{"formula": "In2AlGaAs3Sb", "sg": "Amm2", "case": "Amm2 order with 50% unlike pairs", "xc": "DFT (r2SCAN)", "remark": "doubtful: it includes the strain energy of another functional's geometry", "energy relative to the Pmm2 order [meV/atom]": 9.733}
{"formula": "orthorhombic Al2 As1 Ga1 In1 P3", "sg": "Amm2", "case": "Amm2 order with 50% unlike pairs", "xc": "DFT (PBE)", "energy relative to the Pmm2 order [meV/atom]": 12.70}